DFT results

A Fe_{Zn} center in B3 ZnO (substituted fraction x = 1/16) was studied in optB88-vdW (remark: doubtful: it includes the strain energy of another functional's geometry), where its substitution energy E_sub equals 1.3 eV.
Within r2SCAN, Sr2AsAt in R-3m is found to have a calculated band gap Eg of 1.9 eV.
Within PBEsol, a V_{Pd}^0 center in PdPtSc2 in P4/mmm (supercell size: 32 atoms) is found to have an electronic DOS in a window of about ±0.4 eV centered on the Fermi energy of 0.701 states/eV per atom.
ZrLi2Na2S3O in Cm was studied in PBEsol, where its ΔEf equals -1.7 eV atom⁻¹.
Within r2SCAN+SOC, NiPt2Ta in Pmmn is found to have an electronic DOS in a window of about ±0.4 eV centered on the Fermi energy of 0.537 states/eV per atom.
Within HSE06, a (010)-oriented surface of ordered PbS0.75Se0.25 in P2_1/m (8.4 Å slab) is found to have a valence band maximum below the vacuum level of 5.0 eV.
Ni2Fe2Co3 in Cm was studied in r2SCAN, where its net magnetic moment μ equals 1.7 μB per atom.
Within r2SCAN, a (100)-oriented surface of AlAg in P4/nmm (5.7 Å slab) is found to have a γ_surf of 1.0 J/m².
A Ni_{Ge} center in A15 Mo3Ge (substituted fraction x = 1/8) was studied in HSE06, where its substitution energy E_sub equals 0.8 eV.
PdTl2Br4Cl2 in I4/mmm was studied in TASK, where its calculated band gap Eg equals 1.1 eV.
Within PET-OMAD-S (machine-learned potential), a V_{Cs}^0 center in NbCs2Br2I4 in I4/mmm (36 atoms per supercell, pure elements as reference) is found to have a formation energy E_f of 2.8 eV.
Within r2SCAN, a (11-20)-oriented surface of Ni3Co in P-6m2 (3.7 Å slab) is found to have an electronic DOS in a window of about ±0.2 eV centered on the Fermi energy of 0.952 states/eV per atom, a spin polarization P close to the Fermi level of -70.92 % and a largest local spin magnetic moment μ_spin of 2.128 Bohr magnetons.
A (10-10)-oriented surface of Bi2La3Se in P-3m1 (15.7 Å slab) was studied in LDA, where its work function equals 3.4 eV.
A V_{Se}^0 center in Mo3TiS6Se2 in Pmm2 (supercell size: 48 atoms) was studied in GFN1-xTB (tight binding) (remark: doubtful: it relaxed to a cell whose proportions differ from the given one's by over 8%), where its electronic DOS in a window of about ±0.4 eV centered on the Fermi energy equals 0.536 states/eV per atom.
A (100)-oriented surface of ordered Mg0.2Cd0.8S in I-4m2 (6.2 Å slab) was studied in N12-SX, where its electron affinity χ equals 3.4 eV.
A H_{i}^0 center in AgMg2Ca3 in C2/m (36 atoms per supercell, pure elements as reference) was studied in PBEsol, where its formation energy E_f equals -0.5 eV.
Within MS1, a V_{Te}^0 center (site 2 of 2) in ordered W0.5Mo0.5STe in P-3m1 (supercell size: 48 atoms) is found to have a calculated HOMO-LUMO energy gap ΔEHL of 0.000 eV.
A (100)-oriented surface of MoKPO5Cl in P4/nmm (6.4 Å slab) was studied in PBEsol, where its electron affinity χ equals 3.9 eV.
A (111)-oriented surface of alpha′-InAg3 in Pm-3m (9.6 Å slab) was studied in BEEF-vdW (remark: doubtful: the k-mesh, or the interpolation on it, may be too coarse), where its electronic DOS in a window of about ±0.2 eV centered on the Fermi energy equals 0.423 states/eV per atom.
Within r2SCAN, Zn7Mg5Ge6O24 in P1 is found to have a mean interatomic distance between magnesium and its 4 nearest neighbouring atoms of 1.951 angstrom.
A Ge_{Si} center in Cu2SrSiS4 in I-42m (substituted fraction x = 1/4) was studied in PET-MAD-S 1.6 (machine-learned potential), where its substitution energy E_sub equals 1.1 eV.
ZnAg4Mg2Ba in R-3m was studied in PET-OMAD-S (machine-learned potential), where its G_Hill equals 12.35 GPa, its Young's modulus (Voigt–Reuss–Hill average) equals 34.00 GPa, its stiffness matrix element C11 equals 80.57 GPa, its stiffness matrix element C12 equals 41.64 GPa, its stiffness matrix element C13 equals 27.45 GPa and its stiffness matrix element C33 equals 65.19 GPa.
La2AsSe in I4_1/amd was studied in PBEsol, where its ΔEf equals -1.8 eV atom⁻¹.
ordered CdAs1.75P0.25 in P1 was studied in r2SCAN, where its mean atomic volume equals 27 Å³ per atom.